Simulation summary

rev-vdW-DF2 predicts that an ordered monolayer of the phosphonic acid C12H11O3P (R-PO(OH)2 → RPO3H* + ½ H2, R = biphenyl-4-yl) on clean Rh(111) single-crystal surface (molecular coverage 4.6 nm⁻², 2 per periodic cell) (remark: this kind of calculation missed its lab check; such tilts were far too large) has a mean tilt of the tails from the surface normal of 19.5 degrees.

rev-vdW-DF2 gives an ordered monolayer of the sulfonic acid C4H10O3S (R-SO3H → RSO3* + ½ H2, R = butyl) on clean Ag(111) single-crystal surface (molecular coverage 3.97 nm⁻², 2 per periodic cell) (remark: this kind of calculation missed its lab check; such tilts were far too large) a mean tilt of the tails from the surface normal of 44.5 degrees.

rev-vdW-DF2 predicts that an ordered monolayer of the carboxylic acid C13H26O2 (R-COOH → RCOO* + ½ H2, R = dodecyl) on clean Al(111) single-crystal surface (molecular coverage 4.15 nm⁻², 2 per periodic cell) (remark: this kind of calculation missed its lab check; such tilts were far too large) has a mean tilt of the tails from the surface normal of 44 degrees.

rev-vdW-DF2 gives an ordered monolayer of the alcohol C12H26O (R-OH → RO* + H*, R = dodecyl, H* on a surface anion) on bare Ga2O3(010) in its β phase (molecular coverage 4.37 nm⁻², 3 per periodic cell) (remark: this kind of calculation missed its lab check; such tilts were far too large) a mean tilt of the tails from the surface normal of 39.7 degrees.